Calculated properties

According to HSE06 at r2SCAN's lattice, a complex of O-site C and O-site C in baddeleyite (ZrO2) (defect charge +2, O site with CN = 3, C1 point symmetry) (remark: the structure may be metastable in r2SCAN) has a C-C bond distance at the defect site of 1.243 angstrom.

According to RPBE at r2SCAN's lattice, a complex of Si-site Mg and a C interstitial in 4H-SiC [No. 186] (4H polytype, charge state -2, point group Cs) has a C-C bond distance at the defect site of 1.342 angstrom.

According to PBEsol at r2SCAN's lattice, a complex of O-site C and O-site C in alpha-quartz SiO2 [No. 154] (charge state -1, C1 symmetry) has a C-C bond distance at the defect site of 1.486 angstrom.